According to HSEsol, LaZnGa3 [No. 2] has a near-Fermi-level density of states (DOS, window half-width ≈ 0.4 eV) of 0.258 states/eV per atom.